| compound | space group | functional | net magnetic moment [μB/atom] |
|---|---|---|---|
| Bi₃CLa₆ | P2₁/c, monoclinic | r2SCAN+rVV10 | 0.00 |